With PET-OMat-S (machine-learned potential), we obtain for a neutral Fe-on-Mn antisite defect (Fe_{Mn}) (site 2 of 2) in orthorhombic Mn₃FeNi₁₂ (Cmmm, No. 65) (32-atom simulation cell, with respect to the elemental phases) an energy of formation of 0.15 eV.